Computed values

formula & space group & case & theory & remark & result \\
\hline
CoCu & R$\bar{3}$m & at p = 10 GPa & SCAN+rVV10 & - & average DOS within approximately ±0.2 eV of the Fermi level 0.496 states/eV per atom; average Fermi velocity 5.565 10⁵ m/s; spin polarisation near the Fermi level -44.98 %; maximum local spin moment 1.830 Bohr magnetons \\
LaMgBi$_{2}$ & I4/mmm & - & hybrid DFT (HSE06) & doubtful & average DOS within approximately ±0.2 eV of the Fermi level 0.385 states/eV per atom \\